Calculated properties

MACE-MPA-0 (machine-learned potential) run on InGa4Al2Sb7 (R3m) finished: heat of formation = -0.1 eV/atom
PBEsol run on IrMn₃Ag₂ (Pm), (001) biaxial strain, ε = -2% finished: a-axis lattice constant = 4.534 Å, cell length b = 4.431 Å, unit-cell edge length c = 4.838 Å, mass per unit volume = 11.08 g/cm3, mean nearest-neighbour distance = 2.608 Å, shortest bond length from Ir to its first coordination sphere = 2.570 Å
r2SCAN run on Sn₂PbSi₅ (Cmm2), in the Sn₂GeSi₅ lattice finished: mean nearest-neighbour distance = 2.424 Å, average distance from the Pb site to its 4 nearest neighbors = 2.634 Å
r2SCAN run on Sr₂HfTiSe₆ (P4mm), pressure: 1.5 GPa finished: a-axis lattice constant = 5.066 Å, unit-cell edge length c = 10.18 Å, mass per unit volume = 5.563 g/cm3, mean nearest-neighbour distance = 2.669 Å, shortest bond length from Hf to its first coordination sphere = 2.482 Å, longest Hf bond length in the first coordination shell = 2.725 Å
rSCAN run on NbSiC₂ (R3m) finished: average DOS within approximately ±0.2 eV of the Fermi level = 0.438 states/eV per atom, average band velocity magnitude at E_F = 3.401 10⁵ m/s
r2SCAN run on Hf₃Sn (Pm3̄m) finished: mean atomic volume = 21 A^3/atom
r2SCAN run on Pb₂CrWO₆ (Fm3̄m), uniaxial strain ∥ [110]: -1.6% finished: mass per unit volume = 10.08 g/cm3, mean nearest-neighbour distance = 2.120 Å, shortest bond length from O to its first coordination sphere = 1.956 Å, longest O bond length in the first coordination shell = 1.998 Å, average strain perpendicular to the loading direction = 0.526 %
HSE06 run on Nb₂MnSe₄ (C2/m), magnetic ordering: ferromagnetic finished: total magnetic moment per atom = 0.6 Bohr magnetons per atom
PBEsol run on AgF₂H (R3̄m), (0001) biaxial strain, ε = -1% finished: out-of-plane strain ε_⊥ for the (0001) orientation = 1.378 %
HSE06 run on CdHgZn₂S₃Se (Cm) finished: heat of formation = -0.7 eV/atom
SCAN+rVV10 run on Hf₂GaC (R3m), pressure: 6 GPa (remark: doubtful: the average over energy may be far from the value at the Fermi level itself, and can even change the other way) finished: average DOS within approximately ±0.2 eV of the Fermi level = 0.248 states/eV per atom
rev-vdW-DF2 run on Sn2HfPbO6 (R3) finished: mean atomic volume = 18 A^3/atom